Simulation summary

Fe2Co (#69), (010) face, t_film = 9.9 Å by RPBE → electron work function 4.50 eV
VGaSb (#151), (0001) face, t_film = 9.3 Å by PBEsol → electron work function 4.21 eV